SnPb₃Se₃Te [P4mm], (110) face, 12.6 Å film
functional: HISS
IP: 4.27 eV